Calculated properties

CaCr2HfO6 in R3, neutral Cr vacancy defect (site 2 of 2), 40-atom cell, μ_i = μ_i(pure element) by r2SCAN+rVV10 (remark: doubtful: it includes the strain energy of another functional's geometry) -> E_f 5.90 eV
La2AsSe in R-3m, neutral La self-interstitial, 28-atom cell, μ_i = μ_i(pure element) by r²SCAN -> E_f 4.60 eV
GaB4P4Sb in Imm2, neutral B vacancy defect (site 3 of 4), 50-atom cell, μ_i = μ_i(pure element) by GGA-PBEsol -> E_f 2.69 eV
Y6C3Se2 in C2/m, neutral interstitial B, 33-atom cell, μ_i = μ_i(pure element) by GGA-PBEsol -> E_f 0.91 eV